Simulation summary

GGA-PBEsol predicts that FeCo4Ni8 (C2/m, monoclinic) (under 2 GPa) has an electronic DOS in a window of about ±0.4 eV centered on the Fermi energy of 1.133 states/eV per atom, a degree of spin polarisation around EF of -61.45 % and a largest atomic spin magnetic moment of 2.629 Bohr magnetons.
v2-sregTM gives ordered Mo0.5W0.5Si2 (P4/nmm, tetragonal) an electronic DOS in a window of about ±0.4 eV centered on the Fermi energy of 0.104 states/eV per atom.
HSE06 gives In5AlN3Sb3 (P3m1, trigonal) an electronic DOS in a window of about ±0.4 eV centered on the Fermi energy of 0.233 states/eV per atom.
r²SCAN gives HfZrV4 (Cm) an electronic DOS in a window of about ±0.4 eV centered on the Fermi energy of 1.609 states/eV per atom.
WC gives CrPt6Au (P4/mmm, tetragonal) (spin-restricted) an electronic DOS in a window of about ±0.4 eV centered on the Fermi energy of 1.258 states/eV per atom.
GGA-PBEsol predicts that CoPd5 (P-62m, hexagonal) (UUD spin structure) has an electronic DOS in a window of about ±0.4 eV centered on the Fermi energy of 1.559 states/eV per atom, a degree of spin polarisation around EF of -15.55 %, a largest atomic spin magnetic moment of 2.177 Bohr magnetons and a ΔE with respect to the parallel-spin start of 80.56 meV per Co atom.
r²SCAN predicts that Cu3W13 (Amm2, orthorhombic) has an electronic DOS in a window of about ±0.4 eV centered on the Fermi energy of 0.664 states/eV per atom.
r2SCAN+rVV10 predicts that Ti3Al3CN5 (P3m1, trigonal) has an electronic DOS in a window of about ±0.4 eV centered on the Fermi energy of 0.189 states/eV per atom.